DFT results

Task: estimate the r²SCAN+rVV10 result for Ba₂CuGa [Cm].
Answer: unscreened plasma frequency 2.29 eV, root mean square (RMS) electron velocity on the Fermi surface 3.57 ×10⁵ m/s, bulk resistivity × electron mean free path 40.3 ×10⁻¹⁶ Ω m², smallest principal plasma frequency 1.05 eV, maximum plasma frequency 2.82 eV and product of resistivity and electron mean free path along the most favourable axis 26.8 ×10⁻¹⁶ Ω m²

Task: estimate the r²SCAN+rVV10 result for Sr₂Cu [Pnma].
Answer: unscreened plasma frequency 1.81 eV, root mean square (RMS) electron velocity on the Fermi surface 2.91 ×10⁵ m/s, bulk resistivity × electron mean free path 48.3 ×10⁻¹⁶ Ω m², smallest principal plasma frequency 1.55 eV, maximum plasma frequency 2.23 eV and product of resistivity and electron mean free path along the most favourable axis 34.2 ×10⁻¹⁶ Ω m²

Task: estimate the r²SCAN result for TiV₂Ru₃ [P4/mmm].
Answer: unscreened plasma frequency 3.79 eV, root mean square (RMS) electron velocity on the Fermi surface 3.23 ×10⁵ m/s, bulk resistivity × electron mean free path 13.3 ×10⁻¹⁶ Ω m², smallest principal plasma frequency 3.23 eV, maximum plasma frequency 4.03 eV and product of resistivity and electron mean free path along the most favourable axis 11.4 ×10⁻¹⁶ Ω m²

Q: What does r²SCAN give for BiCrS2 [P2/c]?
A: The unscreened plasma frequency is 4.50 eV, the root mean square (RMS) electron velocity on the Fermi surface is 12.2 ×10⁵ m/s, the bulk resistivity × electron mean free path is 29.7 ×10⁻¹⁶ Ω m², the smallest principal plasma frequency is 0.77 eV, the maximum plasma frequency is 5.70 eV and the product of resistivity and electron mean free path along the most favourable axis is 18.7 ×10⁻¹⁶ Ω m².

Q: What does r²SCAN+rVV10 give for LiBa₂Pt [R3m]?
A: The unscreened plasma frequency is 0.64 eV, the root mean square (RMS) electron velocity on the Fermi surface is 1.58 ×10⁵ m/s, the bulk resistivity × electron mean free path is 215 ×10⁻¹⁶ Ω m², the smallest principal plasma frequency is 0.48 eV, the maximum plasma frequency is 0.70 eV and the product of resistivity and electron mean free path along the most favourable axis is 191 ×10⁻¹⁶ Ω m².

Q: What does r²SCAN give for Sc₄CN [C2/m]?
A: The unscreened plasma frequency is 2.92 eV, the root mean square (RMS) electron velocity on the Fermi surface is 3.38 ×10⁵ m/s, the bulk resistivity × electron mean free path is 19.6 ×10⁻¹⁶ Ω m², the smallest principal plasma frequency is 1.39 eV, the maximum plasma frequency is 3.44 eV and the product of resistivity and electron mean free path along the most favourable axis is 14.1 ×10⁻¹⁶ Ω m².

Task: estimate the r²SCAN result for LaYGaGe [Amm2].
Answer: unscreened plasma frequency 2.38 eV, root mean square (RMS) electron velocity on the Fermi surface 3.53 ×10⁵ m/s, bulk resistivity × electron mean free path 33.4 ×10⁻¹⁶ Ω m², smallest principal plasma frequency 1.13 eV, maximum plasma frequency 3.75 eV and product of resistivity and electron mean free path along the most favourable axis 14.2 ×10⁻¹⁶ Ω m²

Task: estimate the r²SCAN result for LaNbSi [P4/nmm].
Answer: unscreened plasma frequency 2.76 eV, root mean square (RMS) electron velocity on the Fermi surface 3.78 ×10⁵ m/s, bulk resistivity × electron mean free path 27.1 ×10⁻¹⁶ Ω m², smallest principal plasma frequency 1.75 eV, maximum plasma frequency 3.14 eV and product of resistivity and electron mean free path along the most favourable axis 21.3 ×10⁻¹⁶ Ω m²